DFT results

Calculations on Sn2Ge2O7 [P-1] with r2SCAN yield an average Bader charge of Sn of 2.08 e, an average Bader charge of Ge of 2.49 e and an average Bader charge of O of -1.31 e.

With r²SCAN+rVV10, we obtain for Cd2PbBr6 [C2/m] an average Bader charge of Pb of 1.17 e, an average Bader charge of Cd of 1.08 e and an average Bader charge of Br of -0.56 e.

With r2SCAN, we obtain for Cs3Sn2S2O8Cl3 [C2/m] an average Bader charge of Cs of 0.91 e, an average Bader charge of Sn of 1.40 e, an average Bader charge of S of 4.05 e, an average Bader charge of Cl of -0.73 e and an average Bader charge of O of -1.43 e.

Calculations on Mg5Ag2Ga2 [C2/m] with r2SCAN yield an average Bader charge of Mg of 1.44 e, an average Bader charge of Ag of -2.15 e and an average Bader charge of Ga of -1.45 e.

Calculations on Pt2EuH6 [P4/mmm] with r2SCAN yield an average Bader charge of Eu of 1.52 e, an average Bader charge of Pt of -0.24 e and an average Bader charge of H of -0.17 e.

Calculations on LaCaSb4 [Cmmm] with r²SCAN+rVV10 yield an average Bader charge of Ca of 1.41 e, an average Bader charge of La of 1.58 e and an average Bader charge of Sb of -0.75 e.

Calculations on CrCoRu2 [P4/mmm] with r2SCAN yield an average Bader charge of Cr of 0.83 e, an average Bader charge of Co of -0.01 e and an average Bader charge of Ru of -0.41 e.

With r2SCAN, we obtain for ZnCo5Ta2B2 [P4/mbm] an average Bader charge of Ta of 1.34 e, an average Bader charge of Co of -0.30 e, an average Bader charge of Zn of 0.08 e and an average Bader charge of B of -0.62 e.

With r2SCAN, we obtain for ZnCu2SiS4 [Pc] an average Bader charge of Cu of 0.54 e, an average Bader charge of Zn of 0.97 e, an average Bader charge of Si of 2.63 e and an average Bader charge of S of -1.17 e.

With r2SCAN, we obtain for Cr3MoHf2 [R-3m] an average Bader charge of Hf of 1.25 e, an average Bader charge of Mo of -1.21 e and an average Bader charge of Cr of -0.43 e.

Calculations on BeTe [P42/mnm] with r2SCAN yield an average Bader charge of Be of 1.55 e and an average Bader charge of Te of -1.55 e.

Calculations on OsNi3Ce2 [R-3m] with r2SCAN yield an average Bader charge of Ce of 1.15 e, an average Bader charge of Ni of -0.43 e and an average Bader charge of Os of -1.03 e.

Calculations on ScLaO3 [I4/mcm] with r2SCAN yield an average Bader charge of La of 2.13 e, an average Bader charge of Sc of 2.06 e and an average Bader charge of O of -1.40 e.

With r2SCAN, we obtain for PbLa2S4 [I-42d] an average Bader charge of Pb of 1.09 e, an average Bader charge of La of 1.92 e and an average Bader charge of S of -1.23 e.

Calculations on Pd2YSrP2 [P-3m1] with r2SCAN yield an average Bader charge of Sr of 1.43 e, an average Bader charge of Y of 1.87 e, an average Bader charge of Pd of -0.63 e and an average Bader charge of P of -1.02 e.

Calculations on LiAg2Al [Fm-3m] with r2SCAN yield an average Bader charge of Li of 0.85 e, an average Bader charge of Ag of -0.96 e and an average Bader charge of Al of 1.07 e.

With r2SCAN, we obtain for Al2In5Hf4 [P2/m] an average Bader charge of Hf of 0.94 e, an average Bader charge of In of -0.58 e and an average Bader charge of Al of -0.43 e.

With r2SCAN, we obtain for Pt2NiCo [Cmmm] an average Bader charge of Co of 0.63 e, an average Bader charge of Ni of 0.40 e and an average Bader charge of Pt of -0.51 e.

Calculations on Sc4PS3 [Cmmm] with r2SCAN yield an average Bader charge of Sc of 1.66 e, an average Bader charge of P of -1.96 e and an average Bader charge of S of -1.56 e.

Calculations on Na4KSbO5 [C2/m] with r2SCAN yield an average Bader charge of K of 0.81 e, an average Bader charge of Na of 0.85 e, an average Bader charge of Sb of 2.89 e and an average Bader charge of O of -1.42 e.

With r2SCAN, we obtain for MoW2Ta [Immm] an average Bader charge of Ta of 0.75 e, an average Bader charge of W of -0.30 e and an average Bader charge of Mo of -0.16 e.

With r2SCAN, we obtain for ZnAu3Cu4 [Immm] an average Bader charge of Cu of 0.23 e, an average Bader charge of Au of -0.51 e and an average Bader charge of Zn of 0.62 e.

With r2SCAN, we obtain for La3Co4Sn4 [I-43m] an average Bader charge of La of 1.34 e, an average Bader charge of Co of -0.32 e and an average Bader charge of Sn of -0.69 e.

With r2SCAN, we obtain for GaRh5Ta4 [Pmmm] an average Bader charge of Ta of 1.16 e, an average Bader charge of Rh of -1.00 e and an average Bader charge of Ga of 0.35 e.

Calculations on YFeNi4 [Cmmm] with r2SCAN yield an average Bader charge of Y of 1.72 e, an average Bader charge of Fe of 0.16 e and an average Bader charge of Ni of -0.47 e.

With r2SCAN, we obtain for In3ZnY2 [Fmmm] an average Bader charge of Y of 1.47 e, an average Bader charge of Zn of -0.51 e and an average Bader charge of In of -0.81 e.

Calculations on CrBaP2O7 [P-1] with r²SCAN+U yield an average Bader charge of Ba of 1.71 e, an average Bader charge of Cr of 1.53 e, an average Bader charge of P of 3.86 e and an average Bader charge of O of -1.57 e.

Calculations on Ti2Se3 [C2/m] with r2SCAN yield an average Bader charge of Ti of 1.60 e and an average Bader charge of Se of -1.07 e.

With r2SCAN, we obtain for Au6HfY2 [C2/m] an average Bader charge of Y of 1.80 e, an average Bader charge of Hf of 1.87 e and an average Bader charge of Au of -0.91 e.

Calculations on TiCoGe2 [Pbam] with r2SCAN yield an average Bader charge of Ti of 1.33 e, an average Bader charge of Co of -0.32 e and an average Bader charge of Ge of -0.50 e.

Calculations on C6H5Cu2N5 [P21/c] with r²SCAN+rVV10 yield an average Bader charge of Cu of 0.75 e, an average Bader charge of C of 0.68 e, an average Bader charge of N of -1.36 e and an average Bader charge of H of 0.25 e.

Calculations on InTcPu2 [P4/mmm] with r2SCAN yield an average Bader charge of Pu of 0.70 e, an average Bader charge of Tc of -0.87 e and an average Bader charge of In of -0.54 e.